First-principles data

Within DFT-PBE, SiWO5 (Pm) (remark: doubtful) is found to have a hole effective mass (harmonic mean over directions) of 3.613 m0.

PbS2O5 (P2_1/c) (+2% (001) biaxial strain) was studied in DFT-PBEsol, where its hole effective mass (harmonic mean over directions) equals 1.667 m0, its strain energy per atom equals 0.952 meV atom⁻¹ and its mean in-plane stress σ_∥ (positive = tensile) equals 0.867 GPa.

Within DFT-PBE, SrAl6ZrO12 (C2) (-1% (100) biaxial strain) is found to have a hole effective mass (harmonic mean over directions) of 2.499 m0, a strain energy per atom of 1.591 meV atom⁻¹ and a mean in-plane stress σ_∥ (positive = tensile) of -1.877 GPa.

Within DFT-PBEsol, KYSn2O6 (I-42m) is found to have a hole effective mass (harmonic mean over directions) of 1.181 m0.

NaPbI3 (Pm-3m) was studied in MS2, where its hole effective mass (harmonic mean over directions) equals 0.114 m0.

ZnCd3Te4 (P-43m) was studied in mBJ, where its hole effective mass (harmonic mean over directions) equals 0.314 m0.

Within DFT (LDA), WMo3O12 (Pm) is found to have a hole effective mass (harmonic mean over directions) of 1.722 m0.

Within DFT-PBEsol, Mg2TlAlCl8 (Cmmm) (external pressure of 1.5 GPa) (remark: doubtful) is found to have a hole effective mass (harmonic mean over directions) of 0.585 m0.

ScAlN2 (Cm) (under uniaxial strain of -1.5% in the [001] direction) was studied in DFT-PBEsol, where its hole effective mass (harmonic mean over directions) equals 0.902 m0.

Within DFT-PBE, HfTiO4 (Pmn2_1) is found to have a hole effective mass (harmonic mean over directions) of 2.100 m0.

Within PBEsol+D3, Ga4SeS3 (P3m1) (+1.5% (0001) biaxial strain) is found to have a hole effective mass (harmonic mean over directions) of 0.279 m0, a strain energy per atom of 3.612 meV atom⁻¹ and a mean in-plane stress σ_∥ (positive = tensile) of 1.899 GPa.

HfTiSe4 (P21/m) was studied in DFT-r2SCAN (remark: doubtful), where its hole effective mass (harmonic mean over directions) equals 0.332 m0.

Within DFT-PBE, KCu2VSe4 (Ama2) (-1% (100) biaxial strain) is found to have a hole effective mass (harmonic mean over directions) of 0.912 m0, a strain energy per atom of 0.934 meV atom⁻¹ and a mean in-plane stress σ_∥ (positive = tensile) of -0.513 GPa.

Within AM05, BaSrHf2O6 (Cmmm) is found to have a hole effective mass (harmonic mean over directions) of 1.193 m0.

Within PBE+D3(BJ), HfZrI8 (P2) is found to have a hole effective mass (harmonic mean over directions) of 0.626 m0, a G_H of 7.11 GPa, a Young's modulus E in the Hill approximation of 17.65 GPa and a ν_VRH of 0.242.

zinc-blende AlP (-1.6% (001) biaxial strain) was studied in DFT (LDA), where its hole effective mass (harmonic mean over directions) equals 0.347 m0.

Sr2TiSnO6 (P4/mmm) (applied [001]–[100] shear of +3.38%) was studied in DFT-PBEsol (remark: doubtful), where its hole effective mass (harmonic mean over directions) equals 1.112 m0.

GeSb2S4 (R3m) was studied in r²SCAN+rVV10 (remark: doubtful: the gap is so narrow that the bands may be inverted), where its hole effective mass (harmonic mean over directions) equals 1.426 m0.

Within DFT-r2SCAN, PbAl2ZrO6 (R32) is found to have a hole effective mass (harmonic mean over directions) of 1.282 m0.

Within GLLB-SC, alpha-GaPO4 (P3_121) (+3.6% (0001) biaxial strain) (remark: doubtful) is found to have a hole effective mass (harmonic mean over directions) of 5.720 m0.

Pb3ZrTi2O9 (Cmm2) (applied [010]–[100] shear of +6.75%) was studied in r²SCAN+rVV10 (remark: doubtful), where its hole effective mass (harmonic mean over directions) equals 0.563 m0.

Within revTPSS, Zr2GeSiO8 (Imm2) is found to have a hole effective mass (harmonic mean over directions) of 1.728 m0.

Within mBJ, LuInScAlO6 (R3) (remark: doubtful) is found to have a hole effective mass (harmonic mean over directions) of 3.149 m0.

SnSi4C5 (I-4m2) (+3% (100) biaxial strain) was studied in DFT (LDA) (remark: doubtful), where its hole effective mass (harmonic mean over directions) equals 0.547 m0.

VCl2 (C2/m) (-3% (001) biaxial strain) was studied in PBE+D3(BJ) (remark: doubtful), where its hole effective mass (harmonic mean over directions) equals 5.990 m0.

Al3InN4 (I4/mmm) (+2.4% uniaxial strain along [001]) was studied in DFT-PBEsol (remark: doubtful), where its hole effective mass (harmonic mean over directions) equals 0.445 m0.

SrMgSeTe (R3m) was studied in DFT-PBE, where its hole effective mass (harmonic mean over directions) equals 0.408 m0, its G_H equals 20.86 GPa, its Young's modulus E in the Hill approximation equals 53.81 GPa, its stiffness matrix element C11 equals 66.44 GPa and its stiffness matrix element C12 equals 32.23 GPa.

MgPbS2 (Pmmn) was studied in PBE+D3(BJ), where its hole effective mass (harmonic mean over directions) equals 0.388 m0.

AlGaN2 (Pmc2_1) was studied in DFT-PBEsol, where its hole effective mass (harmonic mean over directions) equals 0.603 m0.

Within PBE+D3(BJ), In4SeS3 (P1) is found to have a hole effective mass (harmonic mean over directions) of 0.302 m0, a G_H of 19.71 GPa, a Young's modulus E in the Hill approximation of 49.89 GPa, a ν_VRH of 0.266 and an isotropic aggregate V_P of 3.348 km/s.

Within vdW-DF2, InAl3O6 (C2/m) is found to have a hole effective mass (harmonic mean over directions) of 1.183 m0.

Within GLLB-SC, B1 BaO is found to have a hole effective mass (harmonic mean over directions) of 1.046 m0.